Relaxed structures from a DFT study of interstitial H in amorphous In-Al-Zn oxide (In:Al:Zn = 3:1:2)

They can include metastable forms and reference structures, such as a clean host or a free molecule. Learned potentials proposed many of the starting structures, and made any amorphous part.

A periodic cell (Al11HIn33O88Zn22, charge -1), relaxed in r2SCAN:
155
Lattice="12.4592 0 0 0 12.4592 0 0 0 12.4592" pbc="T T T"
Zn 12.245 9.883 0.119
O 7.644 11.982 0.134
O 6.409 8.621 0.154
In 5.837 10.551 0.155
Zn 10.685 7.27 0.347
Zn 9.021 10.53 0.267
O 4.819 12.407 0.341
In 4.527 3.625 0.403
O 1.693 10.736 0.397
O 11.157 5.378 0.615
Zn 11.991 12.44 0.665
Al 0.421 4.992 0.755
Zn 8.752 0.907 0.994
O 5.889 2.074 1.007
O 0.343 3.235 1.115
O 8.331 4.106 1.325
O 11.504 8.565 1.398
O 8.86 7.082 1.515
O 1.313 6.189 1.616
O 2.886 8.882 1.671
O 1.871 0.739 1.827
O 10.521 0.853 1.758
O 5.317 5.7 1.762
In 3.355 6.859 1.772
Al 5.689 0.529 1.942
Zn 2.109 2.641 1.87
O 3.306 4.085 1.958
O 12.15 11.131 2.113
Zn 7.16 2.946 2.25
O 9.026 10.272 2.199
O 5.922 11.182 2.304
In 9.868 5.131 2.379
In 7.029 6.644 2.451
Zn 0.231 7.409 2.524
In 1.544 10.266 2.581
O 7.543 1.021 2.705
In 11.882 2.086 2.88
In 9.947 8.511 2.947
O 4.484 0.814 3.218
O 6.106 8.284 3.209
In 10.482 11.589 3.305
O 10.975 6.711 3.44
In 7.248 10.04 3.5
O 10.851 3.702 3.641
In 4.543 4.847 3.607
Zn 2.489 0.716 3.746
O 1.304 2.379 3.817
O 6.13 3.295 3.776
O 1.03 8.597 3.767
Zn 4.564 11.29 3.77
O 8.347 5.521 3.88
O 3.608 6.819 3.855
O 2.64 11.189 4.114
O 11.499 0.62 4.416
O 1.333 5.267 4.388
Al 7.881 0.771 4.451
O 10.77 9.835 4.497
O 8.57 11.589 4.536
O 8.474 8.507 4.617
Zn 12.008 5.629 4.711
Al 1.849 3.697 4.845
O 3.585 3.591 4.926
O 5.808 5.73 5.028
Zn 2.03 7.177 4.974
In 5.045 7.98 5.013
O 5.614 10.189 5.013
In 4.929 1.982 5.051
O 6.357 0.492 5.244
In 7.395 4.086 5.25
Zn 12.29 8.944 5.258
O 8.672 2.149 5.36
Zn 10.481 3.241 5.544
In 9.117 6.7 5.627
O 3.31 0.776 5.74
O 10.677 5.195 6.04
O 0.326 7.249 6.042
O 3.129 8.707 6.024
In 9.276 10.01 6.109
O 0.467 10.49 6.273
In 2.606 10.835 6.264
In 11.95 0.061 6.357
O 1.422 3.378 6.514
O 5.944 3.171 6.628
In 6.047 11.476 6.667
O 7.922 5.432 6.769
In 5.247 5.234 7.023
O 5.442 7.428 7.034
O 9.982 8.159 6.964
O 10.087 11.799 6.957
O 11.11 2.105 7.085
O 3.194 5.828 7.187
In 2.468 1.744 7.352
O 1.283 0.073 7.497
In 9.153 1.215 7.469
O 7.447 10.048 7.458
In 11.862 6.298 7.596
O 4.208 11.214 7.591
Al 2.146 4.524 7.73
O 7.23 0.386 7.919
In 3.473 7.855 7.957
Zn 0.212 9.863 8.051
O 3.361 3.341 8.345
Zn 6.59 8.353 8.284
Zn 6.491 2.437 8.387
Zn 12.028 3.163 8.519
O 0.6 4.862 8.479
O 8.498 2.873 8.669
In 8.297 5.122 8.798
O 2.094 9.447 8.819
O 6.146 4.764 8.894
O 10.31 5.825 8.877
O 12.132 8.136 8.917
In 9.936 8.053 9.133
In 7.847 11.286 9.222
O 1.117 2.147 9.325
O 7.936 7.42 9.275
O 4.905 8.71 9.319
O 12.085 11.13 9.399
O 2.259 6.887 9.632
O 9.508 10.075 9.568
In 4.131 10.674 9.646
In 1.052 0.081 9.678
O 9.578 0.292 9.723
Al 1.193 8.267 9.842
O 5.454 1.893 9.913
Zn 3.69 2.658 10.117
Al 10.56 11.336 10.192
Zn 9.567 2.208 10.288
O 2.974 12.277 10.32
O 11.223 3.29 10.435
O 6.136 11.342 10.415
Al 5.623 5.051 10.525
Zn 10.567 5.181 10.798
O 3.905 4.769 10.877
O 8.637 4.814 10.917
Al 2.574 5.924 11.065
O 6.128 6.556 11.116
O 9.999 7.208 11.11
In 0.717 2.811 11.35
Zn 4.934 8.029 11.281
In 6.354 0.925 11.461
In 7.897 7.539 11.519
O 1.014 8.679 11.514
O 1.197 4.934 11.614
O 3.98 9.808 11.628
O 0.525 0.731 11.685
O 6.232 3.936 11.726
O 8.324 2.066 11.841
H 8.725 9.277 11.787
O 2.948 2.358 11.921
O 10.803 11.122 11.947
Al 7.925 3.783 12.102
O 3.235 7.202 12.128
In 2.69 0.158 12.431
Al 2.534 9.147 12.413

A periodic cell (Al11HIn33O88Zn22, charge -1), relaxed in HSE06:
155
Lattice="12.4592 0 0 0 12.4592 0 0 0 12.4592" pbc="T T T"
O 6.402 8.649 0.079
Zn 12.241 9.86 0.123
In 5.831 10.56 0.139
O 7.643 11.977 0.142
Zn 9.027 10.528 0.294
O 4.821 12.399 0.334
In 4.507 3.555 0.364
Zn 10.582 7.261 0.375
O 1.695 10.736 0.41
O 11.153 5.388 0.627
Al 0.415 5 0.749
Zn 11.991 12.425 0.668
Zn 8.754 0.914 1.004
O 5.902 2.055 0.992
O 0.333 3.244 1.111
O 8.356 4.09 1.333
O 11.477 8.553 1.386
O 1.33 6.175 1.612
O 8.867 7.076 1.608
O 2.88 8.869 1.659
O 1.912 0.754 1.817
O 10.533 0.846 1.772
O 5.336 5.755 1.812
In 3.368 6.856 1.763
Al 5.71 0.514 1.932
Zn 2.091 2.669 1.873
O 3.348 4.077 1.928
O 12.166 11.124 2.128
Zn 7.147 2.947 2.245
O 9.043 10.265 2.231
O 5.94 11.17 2.293
In 9.872 5.13 2.405
In 7.046 6.638 2.53
Zn 0.227 7.411 2.484
In 1.554 10.255 2.578
O 7.547 1.024 2.707
In 11.864 2.086 2.898
In 9.959 8.505 2.978
O 4.514 0.807 3.21
O 6.141 8.297 3.246
In 10.5 11.578 3.314
O 10.995 6.708 3.433
In 7.262 10.051 3.514
O 10.832 3.686 3.648
In 4.549 4.854 3.598
Zn 2.508 0.714 3.724
O 1.29 2.389 3.797
O 6.137 3.304 3.779
O 3.618 6.828 3.846
O 1.022 8.592 3.751
Zn 4.585 11.299 3.764
O 8.36 5.511 3.919
O 2.654 11.173 4.1
O 11.512 0.602 4.421
O 1.334 5.276 4.397
Al 7.876 0.773 4.453
O 10.774 9.839 4.516
O 8.57 11.594 4.538
O 8.496 8.504 4.641
Zn 12.019 5.684 4.74
Al 1.849 3.703 4.823
O 3.58 3.578 4.875
Zn 2.026 7.181 4.949
In 4.934 1.989 5.034
O 5.803 5.724 5.032
In 5.039 7.984 5.01
O 5.618 10.2 5.019
O 6.356 0.501 5.252
In 7.384 4.086 5.259
Zn 12.314 8.962 5.26
O 8.661 2.151 5.366
Zn 10.481 3.265 5.558
O 3.31 0.783 5.708
In 9.114 6.703 5.663
O 3.136 8.694 6.026
O 10.681 5.22 6.053
O 0.322 7.256 6.055
In 9.279 10.011 6.116
In 2.623 10.804 6.235
O 0.499 10.499 6.291
In 11.939 0.062 6.364
O 1.429 3.381 6.489
O 5.929 3.179 6.621
In 6.045 11.486 6.666
O 7.923 5.422 6.777
In 5.266 5.245 7.029
O 5.436 7.43 7.02
O 9.97 8.172 6.982
O 10.082 11.805 6.952
O 11.095 2.107 7.086
O 3.222 5.806 7.223
In 2.45 1.738 7.297
In 9.143 1.22 7.445
O 1.246 0.115 7.504
O 7.446 10.071 7.455
In 11.869 6.305 7.613
O 4.196 11.222 7.572
Al 2.153 4.504 7.722
O 7.235 0.387 7.91
In 3.471 7.843 7.957
Zn 0.237 9.879 8.08
O 3.342 3.292 8.321
Zn 6.58 8.375 8.258
Zn 6.491 2.447 8.391
O 0.603 4.857 8.448
Zn 12.025 3.158 8.535
O 8.501 2.866 8.648
In 8.301 5.111 8.797
O 2.097 9.42 8.815
O 6.154 4.747 8.897
O 10.307 5.837 8.88
O 12.132 8.133 8.932
In 9.937 8.053 9.14
O 7.934 7.437 9.241
In 7.86 11.302 9.212
O 4.89 8.733 9.291
O 1.106 2.163 9.357
O 12.081 11.158 9.401
O 2.261 6.874 9.637
O 9.5 10.071 9.585
In 4.129 10.684 9.634
In 1.04 0.11 9.683
O 9.562 0.28 9.736
Al 1.201 8.252 9.845
O 5.477 1.917 9.947
Zn 3.679 2.629 10.093
Al 10.555 11.333 10.2
Zn 9.543 2.211 10.283
O 2.954 12.259 10.316
O 11.212 3.285 10.443
O 6.144 11.355 10.397
Al 5.62 5.041 10.526
Zn 10.547 5.175 10.807
O 3.901 4.748 10.864
O 8.628 4.765 10.894
Al 2.578 5.908 11.066
O 6.108 6.57 11.051
O 9.935 7.195 11.115
Zn 4.904 8.034 11.255
In 0.696 2.809 11.365
In 7.848 7.581 11.435
In 6.366 0.909 11.464
O 1.025 8.686 11.507
O 1.194 4.926 11.611
O 3.969 9.817 11.614
O 0.53 0.733 11.696
O 8.309 2.064 11.847
O 6.226 3.981 11.774
H 8.76 9.247 11.829
O 2.947 2.336 11.903
O 10.809 11.116 11.95
Al 7.92 3.78 12.116
O 3.241 7.187 12.124
In 2.688 0.153 12.427
Al 2.532 9.157 12.408

A periodic cell (Al11HIn33O88Zn22, charge -1), relaxed in r2SCAN:
155
Lattice="12.4592 0 0 0 12.4592 0 0 0 12.4592" pbc="T T T"
Zn 10.304 7.06 0.037
In 2.674 0.284 0.06
Al 2.563 9.296 0.116
In 5.822 10.652 0.096
O 7.587 12.132 0.134
Zn 11.984 9.664 0.222
Zn 8.837 10.524 0.211
O 4.807 0.055 0.321
In 4.621 3.846 0.507
Zn 11.939 12.319 0.613
Al 0.229 4.975 0.696
O 2.081 10.898 0.732
O 10.969 5.305 0.773
Zn 8.751 0.985 0.987
O 5.833 2.188 1.032
O 0.227 3.206 1.062
O 8.387 3.951 1.345
O 11.206 8.268 1.291
O 10.516 0.761 1.739
O 1.088 6.066 1.724
Zn 2.033 2.793 1.84
O 5.34 5.614 1.84
In 3.118 6.693 1.812
O 8.663 6.935 1.826
O 2.711 8.717 1.764
Al 5.652 0.596 1.923
O 1.593 0.907 1.879
O 12.077 10.869 1.936
O 3.22 4.226 1.971
O 8.956 10.257 2.163
Zn 7.097 3.003 2.309
O 5.839 11.221 2.259
In 9.776 5.084 2.44
Zn 0.001 7.37 2.514
O 7.474 1.048 2.701
In 1.492 10.194 2.683
In 11.967 1.981 2.812
In 6.923 6.546 2.899
In 9.777 8.423 2.892
O 5.939 8.341 3.095
O 4.402 0.866 3.184
In 10.449 11.502 3.22
In 7.157 10.032 3.419
Zn 2.399 0.778 3.73
O 10.926 3.622 3.677
In 4.487 4.871 3.679
O 10.83 6.695 3.712
Zn 4.487 11.351 3.736
O 0.837 8.516 3.792
O 1.292 2.482 3.879
O 6.093 3.319 3.865
O 3.48 6.795 3.892
O 8.389 5.284 4.034
O 2.563 11.247 4.129
O 11.572 0.471 4.326
Al 7.827 0.74 4.426
O 10.653 9.762 4.422
Zn 11.885 5.261 4.513
O 8.486 11.555 4.49
O 8.312 8.424 4.6
O 1.254 5.305 4.699
O 5.86 5.901 4.9
In 4.908 8.086 4.949
Al 1.831 3.707 4.988
O 3.569 3.657 5.033
Zn 1.889 7.213 5.011
O 5.55 10.248 4.969
In 4.868 2.006 5.065
O 6.308 0.533 5.248
Zn 12.113 8.867 5.305
O 8.677 2.069 5.367
In 7.451 3.944 5.364
Zn 10.512 3.108 5.55
In 9.209 6.629 5.579
O 3.284 0.808 5.761
O 3.076 8.791 5.989
In 9.144 10 6
O 10.738 5.086 6.114
O 0.376 10.467 6.223
In 2.525 10.891 6.281
In 11.916 12.43 6.327
O 0.512 7.538 6.451
O 1.432 3.293 6.639
In 5.981 11.492 6.646
O 5.912 3.242 6.681
O 7.889 5.458 6.776
O 9.999 8.207 6.846
O 10.017 11.735 6.904
In 5.35 5.367 7.008
O 5.348 7.507 6.97
O 11.124 1.976 7.06
O 3.239 5.797 7.3
In 9.134 1.131 7.478
In 2.505 1.66 7.479
O 7.377 10.054 7.457
O 1.292 12.444 7.485
In 11.926 6.216 7.569
O 4.157 11.264 7.601
Al 2.192 4.476 7.804
O 7.165 0.397 7.909
In 3.316 7.865 7.903
Zn 0.152 9.754 7.978
Zn 6.506 8.359 8.248
Zn 6.479 2.409 8.383
Zn 12.143 3.019 8.433
O 3.372 3.296 8.436
O 0.623 4.806 8.548
O 8.49 2.865 8.601
In 8.306 5.115 8.794
O 10.283 5.983 8.846
O 2.026 9.489 8.827
In 9.826 8.115 8.942
O 6.152 4.961 8.954
O 12.025 8.223 9.108
O 7.882 7.404 9.206
In 7.735 11.285 9.236
O 1.149 2.003 9.335
O 4.78 8.706 9.266
O 11.956 11.106 9.308
In 4.098 10.688 9.642
O 9.494 0.236 9.687
O 2.168 6.969 9.725
O 9.335 10.006 9.701
In 1.021 12.384 9.687
O 5.471 2 9.947
Al 1.151 8.393 9.963
Zn 9.537 2.178 10.238
Zn 3.732 2.773 10.238
Al 10.468 11.274 10.176
O 11.264 3.13 10.315
H 11.751 7.15 10.403
O 6.025 11.429 10.386
O 2.917 12.184 10.408
Zn 10.798 5.009 10.585
Al 5.647 5.221 10.59
O 3.932 4.838 10.923
O 8.826 4.788 10.871
Al 2.479 5.888 11.088
Zn 4.659 7.954 11.11
O 11.744 6.596 11.197
O 6.064 6.756 11.284
In 0.724 2.713 11.351
In 6.345 1.035 11.485
In 7.993 7.507 11.475
O 1.066 9.04 11.588
O 0.494 0.624 11.677
O 1.224 4.792 11.672
O 4.088 9.697 11.732
O 8.332 2.111 11.788
O 6.329 4.111 11.752
O 10.645 10.998 11.931
O 2.936 2.401 11.998
Al 8.022 3.835 12.094
O 3.131 7.124 12.186
O 7.353 9.346 12.239

A periodic cell (Al11HIn33O88Zn22, charge -1), relaxed in HSE06:
155
Lattice="12.4592 0 0 0 12.4592 0 0 0 12.4592" pbc="T T T"
In 2.694 0.372 0.115
Zn 10.208 7.024 0.051
In 5.798 10.685 0.102
Al 2.498 9.518 0.159
Zn 11.921 9.646 0.216
Zn 8.792 10.604 0.226
O 7.567 12.194 0.204
O 4.83 0.091 0.31
In 4.634 3.866 0.445
Zn 11.803 12.335 0.532
Al 0.104 4.957 0.629
O 10.847 5.238 0.718
O 5.815 2.225 1.011
O 0.19 3.196 1.013
O 2.306 11.033 0.98
Zn 8.682 1.172 1.071
O 8.494 3.731 1.314
O 11.149 8.259 1.278
O 2.222 8.627 1.625
O 10.495 0.769 1.749
O 0.847 5.94 1.837
In 2.787 6.661 1.832
Al 5.703 0.635 1.924
O 1.617 1.048 1.917
Zn 1.997 2.973 1.879
O 3.256 4.398 1.887
O 8.689 6.873 1.871
O 12.074 10.885 1.885
O 5.819 5.144 1.97
O 8.946 10.244 2.164
Zn 6.913 3.282 2.274
O 5.826 11.229 2.255
In 9.746 5.001 2.434
Zn 12.402 7.446 2.526
O 7.424 1.097 2.709
In 12.017 1.947 2.785
In 1.417 10.228 2.759
In 9.743 8.412 2.89
In 6.992 6.553 3.004
O 5.953 8.32 3.076
O 4.428 0.897 3.176
In 10.434 11.508 3.202
In 7.136 10.04 3.394
In 4.548 4.912 3.642
Zn 2.436 0.843 3.728
O 10.965 3.595 3.654
Zn 4.481 11.403 3.729
O 1.298 2.622 3.849
O 10.802 6.708 3.764
O 3.491 6.82 3.77
O 0.799 8.525 3.858
O 6.15 3.296 3.996
O 8.423 5.218 4.071
O 2.555 11.249 4.165
O 11.635 0.43 4.301
Al 7.785 0.749 4.406
Zn 11.909 5.242 4.434
O 10.626 9.77 4.396
O 8.456 11.56 4.463
O 8.302 8.393 4.584
O 1.263 5.391 4.785
O 5.831 5.995 4.906
In 4.922 8.084 4.941
O 5.534 10.239 4.947
O 3.597 3.731 4.983
Al 1.866 3.79 4.992
In 4.878 2.044 5.088
Zn 1.89 7.269 5.052
O 6.288 0.533 5.268
Zn 12.036 8.838 5.349
O 8.707 2.023 5.375
In 7.531 3.871 5.433
Zn 10.579 3.068 5.531
In 9.276 6.6 5.56
O 3.265 0.887 5.707
O 3.084 8.734 5.987
In 9.118 9.993 5.97
O 10.799 5.046 6.095
O 0.368 10.44 6.229
In 2.504 10.832 6.287
In 11.923 12.387 6.315
O 1.453 3.321 6.62
O 0.489 7.58 6.557
In 5.976 11.477 6.628
O 5.924 3.268 6.712
O 7.941 5.452 6.758
O 10.006 8.22 6.816
O 10.018 11.715 6.855
O 11.159 1.931 7.047
In 5.385 5.384 6.998
O 5.344 7.52 6.989
In 9.149 1.096 7.446
In 2.461 1.649 7.433
O 3.278 5.789 7.375
O 7.365 10.054 7.436
In 11.967 6.131 7.544
O 1.312 12.414 7.466
O 4.148 11.248 7.572
Al 2.232 4.451 7.815
O 7.18 0.374 7.888
In 3.345 7.857 7.937
Zn 0.159 9.684 7.977
Zn 6.509 8.357 8.267
Zn 6.512 2.385 8.381
Zn 12.161 2.979 8.447
O 3.373 3.226 8.4
O 8.522 2.852 8.533
O 0.67 4.779 8.569
In 8.334 5.119 8.777
O 10.322 5.978 8.818
O 2.042 9.461 8.793
O 6.196 4.987 8.928
In 9.87 8.101 8.916
O 7.923 7.412 9.18
O 12.031 8.243 9.216
In 7.741 11.277 9.211
O 1.16 1.954 9.341
O 4.774 8.719 9.305
O 11.965 11.121 9.273
O 9.496 0.219 9.64
O 9.342 9.995 9.644
In 4.13 10.695 9.633
In 1.045 12.35 9.7
O 2.214 7.018 9.847
O 5.503 1.977 9.943
Al 1.18 8.439 9.999
Al 10.468 11.259 10.124
Zn 9.536 2.177 10.19
Zn 3.77 2.751 10.203
O 11.285 3.111 10.302
O 6.04 11.421 10.373
H 11.808 7.129 10.475
O 2.898 12.085 10.477
Zn 10.802 4.999 10.572
Al 5.672 5.232 10.554
O 8.849 4.733 10.821
O 3.958 4.779 10.836
Al 2.507 5.815 11.105
O 6.04 6.783 11.225
Zn 4.562 7.918 11.177
O 11.727 6.572 11.263
In 0.732 2.686 11.35
In 7.947 7.568 11.435
In 6.362 1.039 11.494
O 1.083 9.238 11.562
O 0.528 0.6 11.7
O 8.311 2.094 11.706
O 6.361 4.149 11.73
O 1.209 4.773 11.678
O 4.064 9.661 11.816
O 10.617 11.005 11.888
O 2.942 2.424 11.972
Al 8.048 3.809 12.066
O 7.33 9.402 12.215
O 3.238 6.866 12.3

A periodic cell (Al11HIn33O88Zn22, charge -1), relaxed in r2SCAN:
155
Lattice="12.4592 0 0 0 12.4592 0 0 0 12.4592" pbc="T T T"
Zn 10.34 7.108 0.025
O 7.286 9.239 0.028
In 2.666 0.366 0.086
Al 2.447 9.442 0.087
In 5.723 10.705 0.098
O 7.566 12.135 0.148
O 4.798 0.108 0.318
Zn 11.944 9.72 0.29
Zn 8.856 10.681 0.285
In 4.606 3.81 0.409
Al 0.082 5.149 0.41
Zn 11.894 12.371 0.609
O 10.786 5.277 0.658
O 2.082 11.002 0.8
H 7.291 8.74 0.863
O 5.844 2.205 1.005
O 0.148 3.317 0.957
Zn 8.68 1.175 1.069
O 8.509 3.73 1.318
O 11.162 8.3 1.314
O 0.852 6.04 1.688
O 2.427 8.684 1.66
O 10.482 0.782 1.753
Zn 1.923 3.036 1.824
In 2.82 6.667 1.783
O 8.648 6.961 1.817
Al 5.675 0.64 1.944
O 1.562 1.064 1.88
O 3.248 4.404 1.863
O 5.83 5.132 1.923
O 12.063 10.918 1.954
O 8.931 10.26 2.178
Zn 6.915 3.307 2.251
O 5.797 11.234 2.255
In 9.767 5.034 2.411
Zn 12.404 7.419 2.567
O 7.432 1.067 2.685
In 1.458 10.225 2.748
In 11.992 2.005 2.762
In 9.755 8.433 2.921
In 6.988 6.545 2.997
O 5.98 8.347 3.005
O 4.393 0.903 3.169
In 10.44 11.542 3.253
In 7.13 10.079 3.434
In 4.547 4.901 3.605
Zn 2.384 0.857 3.72
O 10.945 3.622 3.67
O 10.795 6.685 3.729
O 3.522 6.807 3.732
O 1.3 2.654 3.81
Zn 4.45 11.417 3.778
O 0.792 8.534 3.85
O 6.143 3.277 3.964
O 8.427 5.232 4.036
O 2.534 11.261 4.197
O 11.616 0.494 4.339
Al 7.797 0.769 4.395
O 10.65 9.774 4.427
Zn 11.908 5.247 4.476
O 8.47 11.578 4.487
O 8.296 8.403 4.602
O 1.279 5.409 4.652
O 5.855 5.986 4.875
In 4.931 8.079 4.912
O 5.55 10.244 4.947
Al 1.869 3.815 4.967
O 3.606 3.78 5.014
Zn 1.923 7.264 5.001
In 4.856 2.055 5.09
O 6.289 0.548 5.237
O 8.712 2.035 5.369
In 7.524 3.882 5.399
Zn 12.085 8.854 5.409
Zn 10.597 3.061 5.533
O 3.202 0.951 5.649
In 9.273 6.601 5.556
O 3.109 8.693 5.899
In 9.142 9.986 5.996
O 10.798 5.063 6.116
In 11.929 12.356 6.339
O 0.331 10.403 6.353
In 2.498 10.744 6.413
O 0.573 7.536 6.532
O 1.428 3.369 6.597
In 6.026 11.499 6.619
O 5.927 3.263 6.702
O 7.932 5.453 6.736
O 10.04 8.193 6.814
O 10.006 11.714 6.898
In 5.361 5.386 6.99
O 5.333 7.513 6.973
O 11.148 1.956 7.069
In 2.447 1.668 7.411
O 3.254 5.797 7.402
In 9.158 1.117 7.452
O 7.389 10.041 7.453
O 1.29 12.447 7.482
In 11.956 6.194 7.582
O 4.214 11.42 7.555
Al 2.196 4.462 7.825
O 7.195 0.399 7.904
In 3.239 7.859 7.944
Zn 0.327 9.634 8.185
Zn 6.479 8.347 8.254
Zn 6.494 2.401 8.375
O 3.367 3.243 8.389
O 2.275 9.713 8.447
Zn 12.121 3.022 8.454
O 8.52 2.858 8.584
O 0.634 4.786 8.589
In 8.361 5.064 8.735
O 6.225 4.955 8.91
O 10.305 5.962 8.864
In 9.858 8.129 8.914
O 7.915 7.399 9.143
O 11.968 8.162 9.152
In 7.74 11.29 9.221
O 1.128 2 9.342
O 4.773 8.66 9.308
O 11.978 11.079 9.347
In 4.057 10.662 9.554
O 9.52 0.222 9.666
In 1.038 12.377 9.685
O 2.051 6.983 9.841
O 9.31 9.993 9.753
O 5.482 1.936 9.913
Zn 9.585 2.144 10.211
Zn 3.74 2.709 10.175
Al 10.477 11.258 10.177
O 11.239 3.194 10.32
O 6.037 11.306 10.414
Al 5.717 5.202 10.541
Al 0.552 7.695 10.505
O 2.913 12.134 10.45
Zn 10.807 5.109 10.602
O 4.013 4.767 10.777
O 8.786 4.897 10.884
Al 2.591 5.793 11.038
O 6.104 6.751 11.248
Zn 4.627 7.921 11.158
In 8.088 7.309 11.327
In 0.701 2.714 11.351
O 12.025 6.519 11.4
In 6.357 1.053 11.491
O 1.349 4.72 11.636
O 0.962 9.029 11.618
O 0.496 0.63 11.684
O 8.335 2.096 11.709
O 6.367 4.086 11.711
O 4.039 9.659 11.782
O 10.625 11.033 11.946
O 2.993 2.419 11.972
Al 8.062 3.815 12.073
O 3.265 6.9 12.226

A periodic cell (Al11HIn33O88Zn22, charge -1), relaxed in HSE06:
155
Lattice="12.4592 0 0 0 12.4592 0 0 0 12.4592" pbc="T T T"
O 7.281 9.261 0.027
In 2.668 0.368 0.082
Zn 10.315 7.092 0.058
Al 2.444 9.455 0.082
In 5.72 10.716 0.083
O 7.556 12.155 0.157
O 4.8 0.108 0.316
Zn 11.937 9.715 0.294
Zn 8.846 10.697 0.301
In 4.595 3.791 0.4
Al 0.077 5.148 0.411
Zn 11.896 12.372 0.607
O 10.789 5.274 0.69
O 2.085 11.008 0.798
H 7.295 8.763 0.857
O 5.842 2.201 1.004
O 0.146 3.315 0.954
Zn 8.682 1.204 1.087
O 8.507 3.731 1.325
O 11.142 8.307 1.324
O 2.423 8.688 1.646
O 0.858 6.047 1.675
O 10.494 0.785 1.763
Zn 1.916 3.05 1.825
O 3.262 4.404 1.848
In 2.814 6.673 1.774
Al 5.69 0.629 1.942
O 1.581 1.072 1.875
O 5.839 5.134 1.947
O 8.652 6.957 1.851
O 12.074 10.918 1.956
Zn 6.896 3.322 2.248
O 8.932 10.258 2.193
O 5.807 11.223 2.245
In 9.758 5.033 2.427
Zn 12.392 7.417 2.558
O 7.432 1.067 2.694
In 1.467 10.222 2.74
In 11.991 2.007 2.774
In 9.75 8.433 2.935
In 6.99 6.541 3.008
O 6.003 8.341 3.044
O 4.413 0.891 3.17
In 10.449 11.536 3.252
In 7.132 10.085 3.441
In 4.547 4.913 3.601
Zn 2.401 0.855 3.709
O 10.944 3.618 3.673
O 10.793 6.689 3.735
O 3.533 6.811 3.708
O 1.292 2.654 3.801
O 0.796 8.539 3.834
Zn 4.458 11.415 3.776
O 6.151 3.276 3.975
O 8.426 5.237 4.052
O 2.539 11.245 4.195
O 11.621 0.48 4.338
Al 7.79 0.772 4.403
O 10.649 9.783 4.428
Zn 11.904 5.253 4.484
O 8.467 11.583 4.488
O 1.282 5.405 4.628
O 8.314 8.413 4.615
Al 1.874 3.818 4.945
O 5.843 5.981 4.887
In 4.935 8.072 4.916
O 5.558 10.245 4.948
O 3.606 3.772 4.976
Zn 1.918 7.261 4.987
In 4.862 2.06 5.082
O 6.288 0.555 5.253
O 8.7 2.043 5.378
In 7.513 3.887 5.405
Zn 12.097 8.864 5.398
Zn 10.584 3.069 5.54
O 3.208 0.972 5.638
In 9.271 6.603 5.563
O 3.116 8.671 5.898
In 9.146 9.989 5.993
O 10.793 5.07 6.116
In 11.928 12.346 6.333
O 0.34 10.403 6.366
In 2.497 10.713 6.412
O 0.542 7.513 6.508
O 1.431 3.384 6.574
In 6.028 11.497 6.615
O 5.921 3.277 6.706
O 7.945 5.443 6.739
O 10.016 8.197 6.819
O 10.011 11.717 6.886
In 5.367 5.389 7.001
O 5.335 7.508 6.974
O 11.141 1.949 7.068
In 9.163 1.111 7.445
In 2.416 1.679 7.373
O 3.267 5.791 7.421
O 7.388 10.056 7.45
O 4.216 11.389 7.534
O 1.281 12.458 7.476
In 11.95 6.187 7.58
Al 2.195 4.46 7.816
O 7.209 0.391 7.898
In 3.257 7.852 7.942
Zn 0.335 9.644 8.212
Zn 6.48 8.355 8.251
Zn 6.508 2.385 8.368
O 3.341 3.22 8.374
O 2.286 9.692 8.428
Zn 12.112 3.015 8.467
O 8.527 2.854 8.574
O 0.629 4.783 8.563
In 8.36 5.061 8.735
O 6.232 4.968 8.918
O 10.299 5.964 8.856
In 9.861 8.128 8.908
O 7.923 7.411 9.141
O 11.966 8.16 9.164
In 7.747 11.291 9.216
O 1.118 2.001 9.35
O 4.762 8.664 9.305
O 11.988 11.097 9.364
In 4.06 10.661 9.538
O 9.515 0.216 9.666
O 9.32 9.996 9.733
In 1.041 12.397 9.685
O 5.506 1.939 9.927
O 2.045 6.972 9.857
Zn 9.569 2.147 10.21
Zn 3.756 2.71 10.157
Al 10.477 11.258 10.176
O 11.236 3.19 10.327
O 6.045 11.295 10.4
O 2.9 12.099 10.448
Al 5.719 5.206 10.547
Al 0.545 7.679 10.517
Zn 10.799 5.106 10.596
O 4.015 4.761 10.773
O 8.78 4.884 10.875
Al 2.59 5.781 11.044
O 6.102 6.76 11.234
Zn 4.612 7.919 11.158
In 8.076 7.319 11.309
In 0.695 2.714 11.355
O 12.01 6.506 11.409
In 6.359 1.067 11.511
O 1.343 4.712 11.634
O 0.959 9.018 11.624
O 0.508 0.639 11.687
O 8.329 2.108 11.716
O 6.36 4.103 11.734
O 4.043 9.657 11.793
O 10.618 11.033 11.944
O 3.005 2.41 11.957
Al 8.057 3.824 12.081
O 3.278 6.873 12.232
